PmSmO2Cl2 (space group P4mm) by r²SCAN => electron mass (in the ab plane) 0.46 m_e, electron mass (along c) 0.70 m_e
WTiC2 (space group R-3m) by r²SCAN => volume 10 Å³ per atom
C6H16GaNO (space group P21) by r2SCAN+rVV10 => nearest neighbours (N–H) 1.04 Å, nearest neighbours (H–C) 1.09 Å, nearest neighbours (C–O) 1.41 Å, nearest neighbours (Ga–O) 1.88 Å
Rb3Ga2F9 (space group P63/mmc) by r²SCAN => formation energy -3.0 eV per atom